Calculated properties

Task: estimate the r2SCAN on HSE06 geometries result for the Hf_Al–Sc_Al complex in wurtzite AlN in P6₃mc (charge -1, spin 1, about Cs symmetry, nucleus: Al with 4 N at 1.87 to 1.92 Å, 4.63 Å from the atom with the most spin) (remark: the isotropic part lacks core polarization).
Answer: ²⁷Al Fermi contact coupling A_iso 7.61 MHz and axial part b of the aluminum-27 hyperfine interaction (A∥ = A_iso + 2b) 0.44 MHz